Calculations on MgCa$_2$F$_6$ [P$\bar{3}$1m, No. 162] with PBEsol yield a K$_0$ of 77 GPa.

With MS-PBEl, we obtain for Ag$_3$Al [I4/mmm, No. 139] a density of states within about 0.2 eV of the Fermi energy of 0.309 states/eV per atom and a mean Fermi speed of 11.33 10⁵ m/s.

Calculations on ZrTiSnSe6 [P3m1] (+0.5% uniaxial strain along [0001]) with r²SCAN+D3(BJ) yield a computed bandgap energy of 0.28 eV.

With PBEsol, we obtain for GaAl$_3$SbAs$_3$ [P3m1, No. 156] an elastic modulus C$_{44}$ of 28.19 GPa, a VRH Poisson's ratio of 0.276, a Vickers hardness (empirical model) of 5.133 GPa, a polycrystalline longitudinal sound velocity of 5.092 km/s, a polycrystalline shear wave velocity of 2.830 km/s and an elastic-constant Debye temperature T$_D$ of 323.9 K.

Calculations on BiSb$_3$Te$_4$I$_4$ [P3m1, No. 156] with MS1 (remark: doubtful: it includes the strain energy of another functional's geometry) yield a ΔH$_{mix}$ relative to BiTeI (P3m1) and SbTeI (P3m1) of 0.414 meV atom⁻¹.

Calculations on Al$_4$SnO$_8$ [C2/m, No. 12] with PBEsol (remark: without LO-TO splitting) yield a top zone-centre optical mode of 843 cm⁻¹.

With vdW-DF-cx, we obtain for Li4CuBr5 [R3m] an E$_{form}$ of -1.51 eV/atom.

Calculations on Mg2CdHgZnS5 [Cm] with AM05+U yield an atomic volume of 22.8 Å³ per atom.

Calculations on Ta$_2$AlC MAX phase [P6$_3$/mmc, No. 194] (ε$_{biax}$ = +1.2% in the (10$\bar{1}$0) plane) with PBEsol yield a wavenumber of the lowest-lying optical phonon at the Brillouin zone centre (negative if imaginary) of 61.48 cm⁻¹.

Calculations on Sc$_2$RuCo [Fm$\bar{3}$m, No. 225] with r2SCAN yield an elastic modulus C$_{44}$ of 57.93 GPa, a VRH Poisson's ratio of 0.292, a polycrystalline longitudinal sound velocity of 5.914 km/s, a polycrystalline shear wave velocity of 3.203 km/s and an elastic-constant Debye temperature T$_D$ of 425.0 K.

Calculations on CdHg$_2$Zn$_2$S$_5$ [R3m, No. 160] with vdW-DF yield a conduction-band effective mass of 0.07 mₑ.

With r²SCAN+rVV10+SOC, we obtain for Na$_2$CdSiSeTe$_3$ [Cm, No. 8] a conduction-band effective mass of 0.19 mₑ.